{"compound": "α-TeO₂", "space_group": "#92", "system": "Pb substitutional on Te (Pb_Te)", "method": "HSE", "remark": "this charge state isn't settled", "Pb–O nearest-neighbour bond length for charge +4 [Å]": 2.14, "displacement of Pb from the lattice site in charge state +4 [Å]": 1.28, "Pb–O nearest-neighbour bond length for charge +3 [Å]": 2.19, "displacement of Pb from the lattice site in charge state +3 [Å]": 1.07, "Pb–O nearest-neighbour bond length for charge 0 [Å]": 2.04, "displacement of Pb from the lattice site in charge state 0 [Å]": 0.08}